Calculations on F8InPd2 [C2/m] (+1% strain along [010], no Poisson relaxation) with rMS-RPBEl yield a N(E) within ~0.4 eV of EF of 0.219 states/eV per atom.

Calculations on rock-salt SSc [Fm-3m] with PBEsol yield a N(E) within ~0.4 eV of EF of 0.503 states/eV per atom and a highest phonon frequency at q = 0 for the cell used in the calculation of 338.7 1/cm.

Calculations on AlC4Nb6Ru [P-6m2] with LDA yield a N(E) within ~0.4 eV of EF of 0.462 states/eV per atom.

Calculations on Y6Si3TeS2 [C2/m] with HSE06 yield a N(E) within ~0.4 eV of EF of 0.183 states/eV per atom, a highest phonon frequency at q = 0 for the cell used in the calculation of 291.7 1/cm and an excess enthalpy over a mechanical mixture of P4/mmm Y2SiTe and P4/mmm Y2SiS of 8.700 meV/atom.

With optB86b-vdW, we obtain for CeFe2P2 [I4/mmm] a N(E) within ~0.4 eV of EF of 1.374 states/eV per atom.

Calculations on HfIn6Mg2Zr3 [I4mm] (at 3 GPa) with AM05 yield a N(E) within ~0.4 eV of EF of 0.557 states/eV per atom.

Calculations on Hf3MgZnZr [I4/mmm] with PBEsol yield a N(E) within ~0.4 eV of EF of 0.825 states/eV per atom, an arithmetic mean of the Voigt and Reuss shear moduli of 43.69 GPa, a Young's modulus (Voigt–Reuss–Hill average) of 112.6 GPa, a highest phonon frequency at q = 0 for the cell used in the calculation of 238.1 1/cm, an excess enthalpy over a mechanical mixture of P4/mmm MgZr4Zn and P4/mmm MgHf4Zn of 10.18 meV/atom and a Poisson's ratio (Hill) of 0.288.

Calculations on Ge2Te3Se [Cm] with rVV10 yield a N(E) within ~0.4 eV of EF of 0.460 states/eV per atom and a highest phonon frequency at q = 0 for the cell used in the calculation of 248.3 1/cm.

Calculations on Fe2Pt2Al [C2/m] with optB86b-vdW yield a N(E) within ~0.4 eV of EF of 0.784 states/eV per atom, a spin polarization near EF of -43.56 % and a largest atomic spin magnetic moment of 2.572 μ_B.

Calculations on Au8NiPt [P4/m] with WC (remark: doubtful: the average over energy may be far from the value at the Fermi level itself, and can even change the other way) yield a N(E) within ~0.4 eV of EF of 0.620 states/eV per atom.

Calculations on ordered TiS0.25Te1.75 [P3m1] (at the lattice parameters of Mo4STe7) with BEEF-vdW yield a N(E) within ~0.4 eV of EF of 0.820 states/eV per atom.

Calculations on N6Ta2TiV3 [P3m1] with LDA yield a N(E) within ~0.4 eV of EF of 0.345 states/eV per atom.

With HSE06, we obtain for AsB7N6 [R3m] a N(E) within ~0.4 eV of EF of 0.049 states/eV per atom.

Calculations on V3CuAg [Cmcm] with PBEsol yield a N(E) within ~0.4 eV of EF of 0.813 states/eV per atom, an arithmetic mean of the Voigt and Reuss shear moduli of 56.19 GPa, a Young's modulus (Voigt–Reuss–Hill average) of 152.2 GPa, a highest phonon frequency at q = 0 for the cell used in the calculation of 310.8 1/cm, an excess enthalpy over a mechanical mixture of I4/mmm V3Ag2 and I4/mmm V3Cu2 of 48.28 meV/atom and a Poisson's ratio (Hill) of 0.354.

Calculations on CGe2Pb5 [I-42m] with PBEsol yield a N(E) within ~0.4 eV of EF of 0.280 states/eV per atom and a highest phonon frequency at q = 0 for the cell used in the calculation of 446.3 1/cm.

Calculations on C6NbSi3Ta2 [P3m1] with HSE12s yield a N(E) within ~0.4 eV of EF of 0.237 states/eV per atom.